{"compound": "the aqueous oxidation of the Ge-Si bond of Ge(SiH3)(OH)2-SiH3 (a cluster model of SiGe) by H2O2", "system": "no further explicit waters, etchant at 1 mol/L, one-step oxidation", "method": "ωB97M-V/SMD//B3LYP-D4", "remark": "this method missed its lab check", "E_el(reactant complex) − E_el(separated reactants) [kJ/mol]": -29.7, "electronic energy of the post-reaction complex with respect to the separated reactants [kJ/mol]": -491.3}
{"compound": "In-Sb bond breaking by H₃PO₄(aq) in InSb modeled as an InCl₂(H₂O)-SbH₂ cluster", "system": "3 extra explicit H2O, [etchant] = 1 M, incoming ligand coordinates to the metal first", "method": "ωB97M-V/SMD//B3LYP-D4", "remark": "this method missed its lab check; includes the metal's uptake of water; the metal may hold too few waters", "E_el(reactant complex) − E_el(separated reactants) [kJ/mol]": -50.9, "electronic energy of the first transition state (In-O bond formation) relative to the separated reactants [kJ/mol]": -42.5, "electronic energy of INT1 (scissile bond intact, new group other than water bound to the metal) relative to the isolated reactants [kJ/mol]": -71.0, "E_el(TS2, 2 H transfers) − E_el(separated reactants) [kJ/mol]": 30.8, "ΔE_el of INT2 vs. separated reactants (scissile bond intact, new non-aqua ligand on the metal) [kJ/mol]": -36.0, "electronic energy ΔE of the third TS (rupture of the In–Sb bond) measured from the isolated reactants [kJ/mol]": -19.6}
{"compound": "the aqueous cleavage of the Si-N bond of Si(OH)-NH at a corner of the cage Si4(NH)6, whose other corners bear H (a cluster model of silicon nitride) by OH⁻", "system": "3 further explicit waters, etchant at 1 mol/L, associative path", "method": "ωB97M-V/SMD//B3LYP-D4", "remark": "this method missed its lab check", "E_el(reactant complex) − E_el(separated reactants) [kJ/mol]": -92.6, "TS1 electronic energy relative to infinitely separated reactants (Si-O bond forming, H transferring) [kJ/mol]": -31.4, "ΔE_elec of the intermediate (adduct) vs. separated reactants [kJ/mol]": -64.9, "ΔE_el(TS2, Si–N cleavage + 2 H transfers) vs. separated reactants [kJ/mol]": -43.0, "electronic energy of the post-reaction complex with respect to the separated reactants [kJ/mol]": -166.7}
{"compound": "the aqueous cleavage of the Si-C bond of Si(OH)2F-CH2SiH3 (a cluster model of SiC or SiCO) by HF", "system": "3 further explicit waters, etchant at 1 mol/L, direct path with no adduct", "method": "ωB97M-V/SMD//B3LYP-D4", "remark": "this method missed its lab check", "E_el(reactant complex) − E_el(separated reactants) [kJ/mol]": -37.3, "electronic energy of the transition state relative to the separated reactants (Si-F forms, Si-C breaks and 3 H transfers) [kJ/mol]": 98.1, "electronic energy of the post-reaction complex with respect to the separated reactants [kJ/mol]": -126.2}
{"compound": "reaction of the F⁻ anion with Zr(OH)₃–OZr(OH)₃ (model compound for ZrO₂) that cleaves the Zr–O linkage in water", "system": "3 extra explicit H2O, [etchant] = 1 M, incoming ligand coordinates to the metal first", "method": "ωB97M-V/SMD//B3LYP-D4", "remark": "this method missed its lab check; includes the metal's uptake of water; the metal may hold too few waters; forms with a further bridge, which can be much lower, were left out", "E_el(reactant complex) − E_el(separated reactants) [kJ/mol]": -118.0, "electronic energy of the first transition state (Zr-F bond formation) relative to the separated reactants [kJ/mol]": -88.9, "electronic energy change from separated reactants to the intermediate in which the metal has gained a ligand other than water and the bond is still intact [kJ/mol]": -168.6, "electronic energy ΔE of the second TS (rupture of the Zr–O bond) measured from the separated reactants [kJ/mol]": -115.9, "electronic energy of the post-reaction complex with respect to the separated reactants [kJ/mol]": -138.6}
{"compound": "HF₂⁻-mediated Hf–O bond cleavage in the Hf(OH)₃-OSi(OH)₃ cluster model of hafnium silicate in aqueous solution", "system": "3 extra explicit H2O, [etchant] = 1 M, incoming ligand coordinates to the metal first", "method": "ωB97M-V/SMD//B3LYP-D4", "remark": "this method missed its lab check; includes the metal's uptake of water; the metal may hold too few waters; forms with a further bridge, which can be much lower, were left out", "E_el(reactant complex) − E_el(separated reactants) [kJ/mol]": -155.2, "electronic energy of the first transition state (Hf-F bond formation) relative to the separated reactants [kJ/mol]": -130.0, "electronic energy of INT1 (scissile bond intact, new group other than water bound to the metal) relative to the isolated reactants [kJ/mol]": -190.2, "electronic energy of TS2 (Hf–F bond formation) relative to separated reactants [kJ/mol]": -143.4, "ΔE_el of INT2 vs. separated reactants (scissile bond intact, new non-aqua ligand on the metal) [kJ/mol]": -221.5, "electronic energy of the third transition state (2 hydrogen transfers) with respect to the isolated reactants [kJ/mol]": -165.8}
{"compound": "Ge-Si bond breaking by HF(aq) in SiGe modeled as a GeH(SiH₃)₂-SiH₃ cluster", "system": "reactants plus 3 explicit H2O, etchant conc. 1 M, direct non-adduct route", "method": "ωB97M-V/SMD//B3LYP-D4", "remark": "this method missed its lab check", "E_el(reactant complex) − E_el(separated reactants) [kJ/mol]": -18.8, "electronic energy of the transition state relative to the separated reactants (Ge-F forms, Ge-Si breaks and 4 H transfers) [kJ/mol]": 143.0, "electronic energy of the post-reaction complex with respect to the separated reactants [kJ/mol]": -17.4}
{"compound": "the aqueous cleavage of the B-O bond of B(OH)2-OSi(OH)3 (a cluster model of borosilicate glass) by H2PO4⁻", "system": "3 further explicit waters, etchant at 1 mol/L, associative path", "method": "ωB97M-V/SMD//B3LYP-D4", "remark": "this method missed its lab check", "E_el(reactant complex) − E_el(separated reactants) [kJ/mol]": -70.4, "electronic energy of the first transition state (B-O bond formation) relative to the separated reactants [kJ/mol]": -45.8, "E_el(INT1, adduct) − E_el(separated reactants) [kJ/mol]": -59.8, "electronic energy of the second saddle point (H transfer) relative to the separated-reactant asymptote [kJ/mol]": -30.3, "ΔE_elec of INT2 (adduct) vs. separated reactants [kJ/mol]": -36.9, "electronic energy ΔE of the third TS (rupture of the B–O bond) measured from the isolated reactants [kJ/mol]": -37.0}